r²SCAN run on CaIr2Ga3 [Cmcm] finished: C44 = 58.7 GPa, C55 = 42.1 GPa, C66 = 29.9 GPa
r²SCAN run on magnesium gallium sulfide [P-42m] finished: calculated VBM–CBM gap = 2.6 eV